Simulation summary

AlMgLa₂ (Fm3̄m, No. 225) by r2SCAN => interband ε2 at 0.5 eV 16, interband ε2 at 0.75 eV 38, interband ε2 at 1 eV 39, interband ε2 at 1.25 eV 38, interband ε2 at 1.5 eV 32, interband ε2 at 2 eV 25